Computed values

clean Ag(111) single-crystal surface, ordered monolayer of the phosphonic acid C12H27O3P (R-PO(OH)2 → RPO3* + H2, R = dodecyl), 3.47 molecules per nm², 1 per cell
functional: BEEF-vdW on rev-vdW-DF2 geometries
remark: this kind of calculation missed its lab check; such changes were mostly too negative
work function shift ΔΦ on coating: 0.39 eV

clean AlN(10-10) surface, ordered monolayer of the carboxylic acid C7H5F9O2 (R-COOH → RCOO* + H*, R = 1H,1H,2H,2H-perfluorohexyl, H* on a surface anion), 2.59 molecules per nm², 2 per cell
functional: r²SCAN+rVV10 on rev-vdW-DF2 geometries
remark: this kind of calculation missed its lab check; such changes were mostly too negative
ΔΦ (vacuum level shift, no band bending): -0.11 eV

bare hexagonal La2O3(0001), ordered monolayer of the amine C6H7N (R-NH2 → RNH2*, R = phenyl), 2.99 molecules per nm², 2 per cell
functional: optB88-vdW on rev-vdW-DF2 geometries
remark: this kind of calculation missed its lab check; such changes were mostly too negative
ΔΦ (vacuum level shift, no band bending): -0.49 eV

bare Ti(0001), ordered monolayer of the carboxylic acid C13H26O2 (R-COOH → RCOO* + ½ H2, R = dodecyl), 4.49 molecules per nm², 1 per cell
functional: r²SCAN+rVV10 on rev-vdW-DF2 geometries
remark: this kind of calculation missed its lab check; r2SCAN+rVV10's magnetism here may be an artefact; such changes were mostly too negative; a carboxylate has bent over, and binds through its carbon too; without spin, though the layer may be magnetic
work function shift ΔΦ on coating: -1.70 eV

clean Au(111) single-crystal surface, ordered monolayer of the phosphonic acid C2H7O3P (R-PO(OH)2 → RPO3H* + ½ H2, R = ethyl), 4.58 molecules per nm², 1 per cell
functional: r²SCAN+rVV10 on rev-vdW-DF2 geometries
remark: this kind of calculation missed its lab check; such changes were mostly too negative; without the herringbone reconstruction
work function shift ΔΦ on coating: -1.05 eV

clean Re(0001) single-crystal surface, ordered monolayer of the thiol C4H10S (R-SH → RS* + ½ H2, R = butyl), 5.08 molecules per nm², 1 per cell
functional: rev-vdW-DF2
remark: this kind of calculation missed its lab check; such changes were mostly too negative
work function shift ΔΦ on coating: -1.60 eV

clean RuO2(110) surface, ordered monolayer of the phosphonic acid C8H19O3P (R-PO(OH)2 → RPO3H* + H*, R = octyl, H* on a surface anion), 2.55 molecules per nm², 1 per cell
functional: optB88-vdW on rev-vdW-DF2 geometries
remark: this kind of calculation missed its lab check; r2SCAN+rVV10's magnetism here may be an artefact; such changes were mostly too negative; noisy by about 0.05 eV; without spin, though the layer may be magnetic
work function shift ΔΦ on coating: -0.70 eV

bare Al(111), ordered monolayer of the carboxylic acid C11H5F17O2 (R-COOH → RCOO* + ½ H2, R = 1H,1H,2H,2H-perfluorodecyl), 3.63 molecules per nm², 1 per cell
functional: r²SCAN+rVV10 on rev-vdW-DF2 geometries
remark: this kind of calculation missed its lab check; such changes were mostly too negative; a thicker slab binds a little more weakly
work function shift ΔΦ on coating: 0.32 eV

bare rutile GeO2(110), ordered monolayer of the phosphonic acid C8H19O3P (R-PO(OH)2 → RPO3H* + H*, R = octyl, H* on a surface anion), 3.74 molecules per nm², 2 per cell
functional: rev-vdW-DF2
remark: this kind of calculation missed its lab check; sensitive to the slab's thickness; such changes were mostly too negative; a proton has passed between the heads, so the equation gives their average form
ΔΦ (vacuum level shift, no band bending): -2.33 eV

bare rutile TiO2(110), ordered monolayer of the sulfonic acid C4H10O3S (R-SO3H → RSO3* + H*, R = butyl, H* on a surface anion), 5.23 molecules per nm², 2 per cell
functional: BEEF-vdW on rev-vdW-DF2 geometries
remark: this kind of calculation missed its lab check; sensitive to the slab's thickness; such changes were mostly too negative; not every molecule is bonded to the surface; protons moved, so the layer isn't quite the equation's product
ΔΦ (vacuum level shift, no band bending): -1.20 eV

clean β-Ga2O3(010), ordered monolayer of the carboxylic acid C19H38O2 (R-COOH → RCOO* + H*, R = octadecyl, H* on a surface anion), 4.37 molecules per nm², 3 per cell
functional: rev-vdW-DF2
remark: this kind of calculation missed its lab check; such changes were mostly too negative
ΔΦ (vacuum level shift, no band bending): -1.09 eV

clean Ni(111) single-crystal surface, ordered monolayer of the alkyne C12H5F17 (R-C≡CH → RCC* + ½ H2, R = 1H,1H,2H,2H-perfluorodecyl), 2.75 molecules per nm², 1 per cell
functional: BEEF-vdW on rev-vdW-DF2 geometries
remark: this kind of calculation missed its lab check; such changes were mostly too negative
work function shift ΔΦ on coating: 0.31 eV

clean Rh(111) single-crystal surface, ordered monolayer of the thiol C7H8S (R-SH → RS* + ½ H2, R = benzyl), 4.02 molecules per nm², 2 per cell
functional: BEEF-vdW on rev-vdW-DF2 geometries
remark: this kind of calculation missed its lab check; such changes were mostly too negative
work function shift ΔΦ on coating: -1.39 eV

clean Cu(110) single-crystal surface, ordered monolayer of the phosphonic acid C18H39O3P (R-PO(OH)2 → RPO3H* + ½ H2, R = octadecyl), 3.19 molecules per nm², 2 per cell
functional: rev-vdW-DF2
remark: this kind of calculation missed its lab check; such changes were mostly too negative; a thicker slab binds a little more weakly
work function shift ΔΦ on coating: -1.06 eV

clean Ta(110) single-crystal surface, ordered monolayer of the amine C12H27N (R-NH2 → RNH2*, R = dodecyl), 3.72 molecules per nm², 2 per cell
functional: rev-vdW-DF2
remark: this kind of calculation missed its lab check; such changes were mostly too negative
work function shift ΔΦ on coating: -2.57 eV

clean TiN(100) surface, ordered monolayer of the carboxylic acid C7H5F9O2 (R-COOH → RCOO* + ½ H2, R = 1H,1H,2H,2H-perfluorohexyl), 3.2 molecules per nm², 2 per cell
functional: optB88-vdW on rev-vdW-DF2 geometries
remark: this kind of calculation missed its lab check; such changes were mostly too negative; noisy by about 0.05 eV
work function shift ΔΦ on coating: 1.19 eV